DFT results

hexagonal LaF3 [P63/mmc], electron transport by HSE06+SOC (remark: The electrons are so heavy that they may hop rather than move in bands, which the calculation assumes) -> highest power factor over relaxation time (900 K) 3.8 ×10¹⁰ W/(m K² s)